compound  space group  system  method  remark  result
Co1 Sn1  Pm$\bar{3}$m  -  PBEsol  -  elastic Debye temperature 181.4 K
Co4In3Ni3  P3m1  -  HSE06  doubtful: it relaxed to a cell whose proportions differ from the given one's by over 8%  calculated band gap 0.00 eV
Pd12 W1  Im$\bar{3}$  -  r2SCAN-L  -  density of states within about 0.4 eV of the Fermi level 1.176 states/eV per atom
ordered In$_{0.6}$Al$_{0.4}$P$_{0.2}$Sb$_{0.8}$  Cm  strained +3% in shear between [010] and [001]  r2SCAN  -  calculated band gap 0.56 eV